1. Hf₂TiO₆(001) slab [P4₂/mnm, no. 136], t_film = 4.7 Å: DFT (r2SCAN) conduction band minimum below the vacuum level 1.79 eV